At the hybrid DFT (HSE06) level, Ba<sub>2</sub>HfSe<sub>4</sub> in I4/mmm (remark: without LO-TO splitting) shows a top optical phonon of 232 cm-1.

According to DFT-PBEsol, Mg2AgAu4 in I4/mmm (remark: without LO-TO splitting) has a top optical phonon of 261 cm-1.

At the HSE06+D3(BJ) level, 1T-TaTe<sub>2</sub> in P-3m1 (remark: without LO-TO splitting) shows a top optical phonon of 236 cm-1.

At the MACE-MPA-0 (machine-learned potential) level, CrB-type YSi ((100) plane strained biaxially by +3%) (remark: without LO-TO splitting) shows a top optical phonon of 257 cm-1.

According to DFT-PBEsol, Ga<sub>6</sub>P<sub>2</sub>AsSb<sub>3</sub> in P3m1 (remark: without LO-TO splitting) has a top optical phonon of 349 cm-1.

According to DFT (r2SCAN), Sc4Au3In in R-3m (-2% biaxial strain in the (10-10) plane) (remark: without LO-TO splitting) has a top optical phonon of 226 cm-1.

At the DFT-PBEsol level, NaIn3Sb2Te2 in P-4m2 (remark: without LO-TO splitting) shows a top optical phonon of 185 cm-1.

At the DFT-PBEsol level, Hg3Zn5S7Se in P3m1 (remark: without LO-TO splitting) shows a top optical phonon of 333 cm-1.

According to DFT-PBEsol, YNbO<sub>4</sub> in I4<sub>1</sub>/amd (applied [100]–[001] shear of +3%) (remark: without LO-TO splitting) has a top optical phonon of 897 cm-1. In experiments on unstrained YNbO4 (M fergusonite (monoclinic), C2/c), the highest zone-centre phonon is 832 cm⁻¹ (Raman-active modes only, Raman spectroscopy).

At the hybrid DFT (HSE06) level, NaLiZrSe<sub>3</sub> in C2/m (remark: without LO-TO splitting) shows a top optical phonon of 283 cm-1.

According to DFT-PBEsol, Y<sub>2</sub>PdAg in P4/mmm (remark: without LO-TO splitting) has a top optical phonon of 176 cm-1.

At the HSEsol level, CsCl-type PdLi in Pm-3m (remark: without LO-TO splitting) shows a top optical phonon of 379 cm-1.